Computed values

We ran PET-MAD-S 1.6+D3(BJ) (machine-learned potential) on 2H-GaAgO$_{2}$ ((0001) plane strained biaxially by -1.2%) and found that its lowest zone-centre optic mode frequency (negative when imaginary) is 30.86 1/cm. When ordered AlAs$_{0.5}$Sb$_{0.5}$ in P$\bar{4}$m2 (uniaxial strain ∥ [110]: -2%) is calculated with GGA-PBEsol, the lowest zone-centre optic mode frequency (negative when imaginary) is 72.33 1/cm. We ran DFT-LDA on LiBSiS4 in I-4 and found that its electron band mass is 0.49 m0. When Rb2Fe6O7 in Pnnm is calculated with PBE+U, the cell parameter a is 10.87 Å, the b is 10.90 Å and the c-axis length is 3.703 Å. We ran r²SCAN+D3(BJ) on AlGaInAs$_{3}$ in P3m1 and found that its G$_{H}$ is 39.34 GPa, its polycrystalline Young's modulus (Hill) is 99.50 GPa, its elastic stiffness coefficient c$_{11}$ is 127.7 GPa, its elastic stiffness coefficient c$_{12}$ is 43.57 GPa and its elastic stiffness coefficient c$_{13}$ is 36.17 GPa. When an isolated sheet of PbO is calculated with HSE, the computed E$_{g}$ is 3.32 eV. We ran rev-vdW-DF2 on CaSrAsCl in Pmmm and found that its cell volume per atom is 28.7 Å³ per atom. When a sheet of LuLaTe6 is calculated with GGA-PBE, the cell parameter a is 4.360 Å, the average distance from each atom to its closest neighbor is 3.142 Å, the out-of-plane distance between the outermost atoms is 9.328 Å, the smallest first-neighbour distance of tellurium is 3.083 Å and the maximum first-shell Te–neighbour separation r$_{max}$ is 3.414 Å.